Simulation summary

With PBE, we obtain for rock-salt vanadium nitride a density of states N(E) averaged over approximately EF ± 0.2 eV of 0.874 states/eV per atom and a mean magnitude of the group velocity on the Fermi surface of 4.254 10⁵ m/s.
With PBE, we obtain for ScHf2Nb (#25) (+1.5% biaxial strain parallel to (001)) a density of states N(E) averaged over approximately EF ± 0.2 eV of 0.959 states/eV per atom, a mean magnitude of the group velocity on the Fermi surface of 2.822 10⁵ m/s, a strain energy of 4.937 meV atom⁻¹ and a ⟨σ∥⟩ (tension positive) of 2.610 GPa.
Calculations on 2H-TaS2 (P63/mmc) with PBE+SOC yield a density of states N(E) averaged over approximately EF ± 0.2 eV of 0.720 states/eV per atom.
With LDA, we obtain for Sn3Ge4C (#156) (remark: doubtful) a density of states N(E) averaged over approximately EF ± 0.2 eV of 0.085 states/eV per atom.
With PBEsol, we obtain for Co3Sn3Si (Cm) (+1% biaxial strain in the (001) plane) a density of states N(E) averaged over approximately EF ± 0.2 eV of 0.625 states/eV per atom, a strain energy of 1.707 meV atom⁻¹ and a ⟨σ∥⟩ (tension positive) of 1.623 GPa.
With LAK, we obtain for InB3N3As (Pmm2) a density of states N(E) averaged over approximately EF ± 0.2 eV of 0.158 states/eV per atom.
With PBE, we obtain for TaW2Mo (#10) (+2.25% biaxial strain parallel to (001)) a density of states N(E) averaged over approximately EF ± 0.2 eV of 0.409 states/eV per atom and a mean magnitude of the group velocity on the Fermi surface of 7.243 10⁵ m/s.
With PBE, we obtain for Ba2Zr2N3F3 (#99) (biaxially strained by -1.5% in the (001) plane, cell otherwise fixed) (remark: doubtful: the k-mesh, or the interpolation on it, may be too coarse) a density of states N(E) averaged over approximately EF ± 0.2 eV of 0.139 states/eV per atom.
With r2SCAN, we obtain for RuNiGe4 (#166) (at the lattice parameters of RuNiSi4) a density of states N(E) averaged over approximately EF ± 0.2 eV of 0.316 states/eV per atom.
Calculations on Ni2NH (#115) (P = 4 GPa) with PBEsol (remark: doubtful) yield a density of states N(E) averaged over approximately EF ± 0.2 eV of 0.228 states/eV per atom.
Calculations on a 2D slab of VZrSe4 with LDA yield a density of states N(E) averaged over approximately EF ± 0.2 eV of 0.607 states/eV per atom, a spin polarization P close to the Fermi level of 66.38 % and a max. atomic spin moment ms of 0.964 μB.
With WC, we obtain for BaCuGaP2 (I-4m2) (+1% uniaxial strain along [100]) (remark: doubtful) a density of states N(E) averaged over approximately EF ± 0.2 eV of 0.117 states/eV per atom.
Calculations on TaWS4 (P-6m2) (+3% biaxial strain in the (0001) plane, other dimensions held) with LDA yield a density of states N(E) averaged over approximately EF ± 0.2 eV of 0.434 states/eV per atom.
With PBE, we obtain for RuNi (#166) a density of states N(E) averaged over approximately EF ± 0.2 eV of 1.317 states/eV per atom and a mean magnitude of the group velocity on the Fermi surface of 3.645 10⁵ m/s.
With rev-vdW-DF2, we obtain for TiTaSeTe3 (P3m1) (on the lattice of WTaSeTe3) a density of states N(E) averaged over approximately EF ± 0.2 eV of 0.913 states/eV per atom.
With PBE+D3(BJ), we obtain for Ru2Br3I3 (#38) (+1.6% biaxial strain parallel to (100)) a density of states N(E) averaged over approximately EF ± 0.2 eV of 0.773 states/eV per atom, a strain energy of 1.054 meV atom⁻¹ and a ⟨σ∥⟩ (tension positive) of 0.481 GPa.